Simulation summary

Calculations on an Al-on-In substitution paired with a Mo-on-In substitution in bixbyite In2O3 in No. 206 (charge +1, spin 1, on the In site with 6 O at a mean 2.18 Å and the In site with 6 O at a mean 2.19 Å, about C1 symmetry, nucleus: In with 6 O at 2.12 to 2.26 Å, 3.3 Å from the atom with the most spin) with hybrid DFT (HSE06) yield a quadrupolar coupling constant CQ of ¹¹⁵In of 143 MHz, a quadrupolar asymmetry parameter ηQ of 0.57, a ∫(ρ↑ − ρ↓) dV over the atom's Voronoi cell of 0.009 electrons, an atomic s spin population ρs (PAW sphere) of 0.008 electrons and a l = 1 component of the spin population in the atom's PAW sphere of 0.002 electrons.